Computed values

| Crystal | Symmetry | System | Theory | Result |
|---|---|---|---|---|
| Zr2S3Se | No. 12 | phosphorus at the selenium position, 1/6 substitution | DFT-LDA | calculated widest gap near the Fermi level 0.420 eV; calculated gap between filled and empty levels 0.000 eV |
| MgLa3Al | Cmcm | - | HSE06 hybrid DFT | calculated band gap 0.00 eV |
| V2TaNbO8 | No. 71 | neutral missing vanadium atom, periodic cell with 36 atoms | r2SCAN+D3(BJ) | density of states within about 0.4 eV of the Fermi level 0.216 states/eV per atom; spin polarisation near the Fermi level 98.83 %; net spin moment of the cell 7 μB; largest spin moment on one atom 1.451 μB |
| NaCuCd4In2S8 | No. 38 | - | HSE06 hybrid DFT | median energy of the optical transitions 6.588 eV |
| Ga6PSb5 | No. 5 | - | HSE06 hybrid DFT | energy of formation -0.27 eV per atom |
| CaZn3Ge2 | No. 12 | (1 0 0) facet, 7.2 Å thick film | r2SCAN+rVV10 | density of states within about 0.2 eV of the Fermi level 0.263 states/eV per atom |
| Ti3WRu2 | - | (110)-oriented film, ≈9 Å thick, Ru → Ir substitution at the outermost Ru sites | GGA-PBEsol | work function 4.60 eV |
| W2RuIr4Cu | P3m1 | (11-20) surface, 6.8 Å film | GGA-PBEsol | work function 4.66 eV |